DFT results

[r2SCAN] SnGeN₂(010) surface (Ima2, No. 46), 3.8-Å-thick slab: CBM depth below vacuum = 3.9 eV
[LAK] TiGeO₄(010) surface (Cmmm, No. 65), 13.0-Å-thick slab: CBM depth below vacuum = 6.3 eV
[PBE+D3(BJ)] BiSbTe₃ (R3m, No. 160), sheet, thickness of 3 layers (remark: doubtful): CBM depth below vacuum = 4.5 eV
[PBE0@PBE] CaCd₂C₃N₆(010) surface (C2/m, No. 12), 5.3-Å-thick slab: CBM depth below vacuum = 2.1 eV
[PBE+D3(BJ)] Sn4Se3S5 (Cm), sheet, 2 layers (remark: doubtful): CBM depth below vacuum = 5.3 eV
[HSE06@PBE] PbSnSeTe(112̄0) surface (R3m, No. 160), 6.6-Å-thick slab: CBM depth below vacuum = 3.9 eV
[PBEsol] zinc-blende mercuric telluride(110) surface, 7.1-Å-thick slab: CBM depth below vacuum = 4.3 eV [experiment: HgTe (F-43m): electron affinity 5.5 eV]
[LDA] B2 potassium chloride(110) surface (Pm3̄m, No. 221), 13.2-Å-thick slab: CBM depth below vacuum = 1.6 eV [experiment: KCl (Fm-3m): electron affinity 0.413 eV]
[r2SCAN+rVV10] Ga₂NAs(112̄0) surface (P3m1, No. 156), 7.1-Å-thick slab: CBM depth below vacuum = 4.3 eV
[HSEsol] MoAsBr, Cl dopant on a Br site (Cl_Br) in a sheet, site fraction 1/12 (remark: doubtful): CBM depth below vacuum = 5.0 eV
[PBE] lanthanum trihydride(110) surface (Fm3̄m, No. 225), 11.8-Å-thick slab: CBM depth below vacuum = 1.9 eV
[PBEsol] H2MnO2, sheet: CBM depth below vacuum = 1.7 eV